Computed values

| Crystal | Symmetry | System | Functional | net magnetization [μB per atom] |
|---|---|---|---|---|
| TaWMo2Co12 | P-6m2, #187 | ε_biax = +2% in the (0001) plane, all other strains zero | PBEsol | 0.20 |